Simulation summary

DFT-r2SCAN predicts that CuAl3P2Se2 in P-4m2 has a net magnetic moment μ of 0.00 Bohr magnetons per atom. r2SCAN+rVV10 gives P63/mcm Ti5Si3(10-10) on a Fd-3m Gd2Ti2O7(110) substrate a shortest distance across the interface of 1.97 Å and an interface dipole barrier of 1.18 eV. r2SCAN+rVV10 predicts that lead fluoride sulfate (Pb2(SO4)F2) in C2/c has a ΔEf of -1.96 eV per atom. r2SCAN+rVV10 with HSE06 band edges gives I4/mmm WSi2(110) on top of I4/m Ga2Te5(100) (remark: this method failed a lab check: a barrier's change between two metals on one substrate) a φBn of 1.16 eV and a φBp of 0.335 eV.